At the r²SCAN shifted to the HSE06 gap level, YTa$_3$O$_9$ [P1] shows a n$_∞$ of 2.07, an electronic contribution to the dielectric constant of 4.28, a refractive index at 589 nm of 2.12, a birefringence in the long-wavelength limit of 0.015, a refractive-index anisotropy at 589 nm of 0.017 and an Abbe no. of 29.

According to r²SCAN+U shifted to the HSE06 gap, MnSc2O4 [Fd-3m] has a n$_∞$ of 1.96, an electronic contribution to the dielectric constant of 3.82, a refractive index at 589 nm of 1.99, an Abbe no. of 36, a direct optical absorption onset E$_{onset}$ at 1 μm⁻¹ of 5.16 eV and a theoretical energy difference ΔE (absorption onset minus band gap) of 0.55 eV.

According to r²SCAN+rVV10 shifted to the HSE06 gap, C10H9BrN2O3 [P-1] has a n$_∞$ of 1.93, an electronic contribution to the dielectric constant of 3.74, a refractive index at 589 nm of 2.11, a birefringence in the long-wavelength limit of 0.811, a refractive-index anisotropy at 589 nm of 1.148 and a direct optical absorption onset E$_{onset}$ at 1 μm⁻¹ of 2.88 eV.

At the r²SCAN+rVV10 shifted to the HSE06 gap level, CsCdInAs$_2$ [C2/m] shows a n$_∞$ of 3.05, an electronic contribution to the dielectric constant of 9.29, a refractive index at 589 nm of 3.50, a birefringence in the long-wavelength limit of 0.280, a refractive-index anisotropy at 589 nm of 0.597 and a direct optical absorption onset E$_{onset}$ at 1 μm⁻¹ of 1.01 eV.

At the r²SCAN shifted to the HSE06 gap + spin-orbit coupling level, YBiWO$_6$ [P$\bar{3}$1c] shows a n$_∞$ of 2.37, an electronic contribution to the dielectric constant of 5.63, a refractive index at 589 nm of 2.52, a birefringence in the long-wavelength limit of 0.060, a refractive-index anisotropy at 589 nm of 0.047 and a direct optical absorption onset E$_{onset}$ at 1 μm⁻¹ of 3.04 eV.

According to r²SCAN+rVV10 shifted to the HSE06 gap, Cs4Mg3Cl10 [I4/mmm] has a n$_∞$ of 1.70, an electronic contribution to the dielectric constant of 2.90, a refractive index at 589 nm of 1.72, a birefringence in the long-wavelength limit of 0.001, a refractive-index anisotropy at 589 nm of 0.001 and an Abbe no. of 50.

According to r²SCAN+rVV10 shifted to the HSE06 gap, K$_3$Dy$_2$HoSe$_6$ [C2/m] has a n$_∞$ of 2.28, an electronic contribution to the dielectric constant of 5.19, a refractive index at 589 nm of 2.42, a birefringence in the long-wavelength limit of 0.124, a refractive-index anisotropy at 589 nm of 0.170 and an Abbe no. of 12.

According to r²SCAN shifted to the HSE06 gap, hafnium monosulfide [I4$_1$md] has a n$_∞$ of 5.20, an electronic contribution to the dielectric constant of 27.0, a refractive index at 589 nm of 3.44, a birefringence in the long-wavelength limit of 0.958, a refractive-index anisotropy at 589 nm of 0.388 and a direct optical absorption onset E$_{onset}$ at 1 μm⁻¹ of 0.44 eV.

At the r²SCAN+rVV10 shifted to the HSE06 gap level, Pr$_2$(C$_2$O$_4$)$_3$·6H$_2$O [P2$_1$/c] shows a n$_∞$ of 1.60, an electronic contribution to the dielectric constant of 2.56, a refractive index at 589 nm of 1.62, a birefringence in the long-wavelength limit of 0.112, a refractive-index anisotropy at 589 nm of 0.119 and an Abbe no. of 52.

According to r²SCAN shifted to the HSE06 gap, K$_2$CeCuF$_8$ [P$\bar{1}$] has a n$_∞$ of 1.54, an electronic contribution to the dielectric constant of 2.39, a refractive index at 589 nm of 1.57, a birefringence in the long-wavelength limit of 0.097, a refractive-index anisotropy at 589 nm of 0.127 and an Abbe no. of 21.

At the r²SCAN shifted to the HSE06 gap + spin-orbit coupling level, Ti$_{4}$ScBiBa$_{4}$O$_{15}$ [No. 65] shows a n$_∞$ of 2.37, an electronic contribution to the dielectric constant of 5.62, a refractive index at 589 nm of 2.49, a birefringence in the long-wavelength limit of 0.017, a refractive-index anisotropy at 589 nm of 0.019 and an Abbe no. of 14.

At the r²SCAN shifted to the HSE06 gap level, K$_2$B$_{12}$F$_{12}$·4H$_2$O [P$\bar{1}$] shows a n$_∞$ of 1.54, an electronic contribution to the dielectric constant of 2.36, a refractive index at 589 nm of 1.55, a birefringence in the long-wavelength limit of 0.008, a refractive-index anisotropy at 589 nm of 0.007 and an Abbe no. of 56.

According to r²SCAN+rVV10 shifted to the HSE06 gap, YBi3Te6 [P21/m] has a n$_∞$ of 4.09, an electronic contribution to the dielectric constant of 16.7, a refractive index at 589 nm of 5.56, a birefringence in the long-wavelength limit of 0.326, a refractive-index anisotropy at 589 nm of 1.175 and a direct optical absorption onset E$_{onset}$ at 1 μm⁻¹ of 1.18 eV.

At the r²SCAN shifted to the HSE06 gap level, zirconium magnesium molybdate [Pna2$_1$] shows a n$_∞$ of 1.85, an electronic contribution to the dielectric constant of 3.42, a refractive index at 589 nm of 1.90, a birefringence in the long-wavelength limit of 0.009, a refractive-index anisotropy at 589 nm of 0.010 and an Abbe no. of 26.

According to r²SCAN+rVV10 shifted to the HSE06 gap, C9H14N3O10S3Tb [P-1] has a n$_∞$ of 1.77, an electronic contribution to the dielectric constant of 3.14, a refractive index at 589 nm of 1.81, a birefringence in the long-wavelength limit of 0.233, a refractive-index anisotropy at 589 nm of 0.266 and an Abbe no. of 26.

At the r²SCAN shifted to the HSE06 gap level, Cu$_6$GeWS$_8$ [P6$_3$mc] shows a n$_∞$ of 2.68, an electronic contribution to the dielectric constant of 7.21, a refractive index at 589 nm of 3.10, a birefringence in the long-wavelength limit of 0.015, a refractive-index anisotropy at 589 nm of 0.018 and a direct optical absorption onset E$_{onset}$ at 1 μm⁻¹ of 2.10 eV.

At the r²SCAN+rVV10 shifted to the HSE06 gap level, Cs$_2$AgNdI$_6$ [P$\bar{3}$m1] shows a n$_∞$ of 2.03, an electronic contribution to the dielectric constant of 4.10, a refractive index at 589 nm of 2.11, a birefringence in the long-wavelength limit of 0.008, a refractive-index anisotropy at 589 nm of 0.021 and an Abbe no. of 15.

At the r²SCAN shifted to the HSE06 gap level, YbBiO$_4$ [P2/c] shows a n$_∞$ of 2.38, an electronic contribution to the dielectric constant of 5.64, a refractive index at 589 nm of 2.77, a birefringence in the long-wavelength limit of 0.151, a refractive-index anisotropy at 589 nm of 0.225 and a direct optical absorption onset E$_{onset}$ at 1 μm⁻¹ of 2.02 eV.

According to r²SCAN+U shifted to the HSE06 gap, MgIn$_2$VF$_6$ [Fm$\bar{3}$m] has a n$_∞$ of 1.88, an electronic contribution to the dielectric constant of 3.55, a refractive index at 589 nm of 1.95, a direct optical absorption onset E$_{onset}$ at 1 μm⁻¹ of 3.95 eV, a theoretical energy difference ΔE (absorption onset minus band gap) of 1.34 eV and a direct optical absorption onset E$_{onset}$ at 10 μm⁻¹ of 4.36 eV.

At the r²SCAN shifted to the HSE06 gap level, BaLu$_2$PdO$_5$ [P4/mbm] shows a n$_∞$ of 2.18, an electronic contribution to the dielectric constant of 4.75, a refractive index at 589 nm of 2.24, a birefringence in the long-wavelength limit of 0.102, a refractive-index anisotropy at 589 nm of 0.124 and an Abbe no. of 28.

According to r²SCAN shifted to the HSE06 gap, Tl2Ca2O5 [Cmc21] has a n$_∞$ of 2.19, an electronic contribution to the dielectric constant of 4.78, a refractive index at 589 nm of 2.31, a birefringence in the long-wavelength limit of 0.116, a refractive-index anisotropy at 589 nm of 0.138 and a direct optical absorption onset E$_{onset}$ at 1 μm⁻¹ of 2.73 eV.

According to r²SCAN+rVV10 shifted to the HSE06 gap, C$_8$H$_7$ClFNO [Cc] has a n$_∞$ of 1.74, an electronic contribution to the dielectric constant of 3.02, a refractive index at 589 nm of 1.78, a birefringence in the long-wavelength limit of 0.262, a refractive-index anisotropy at 589 nm of 0.290 and an Abbe no. of 23.

At the r²SCAN+rVV10 shifted to the HSE06 gap level, Hg$_3$Sb$_2$Br$_2$ [P$\bar{1}$] shows a n$_∞$ of 3.50, an electronic contribution to the dielectric constant of 12.3, a refractive index at 589 nm of 3.25, a birefringence in the long-wavelength limit of 1.102, a refractive-index anisotropy at 589 nm of 0.610 and a direct optical absorption onset E$_{onset}$ at 1 μm⁻¹ of 1.25 eV.

At the r²SCAN+rVV10 shifted to the HSE06 gap level, C$_{20}$H$_{24}$N$_2$ [P$\bar{1}$] shows a n$_∞$ of 1.74, an electronic contribution to the dielectric constant of 3.03, a refractive index at 589 nm of 1.78, a birefringence in the long-wavelength limit of 0.304, a refractive-index anisotropy at 589 nm of 0.349 and an Abbe no. of 23.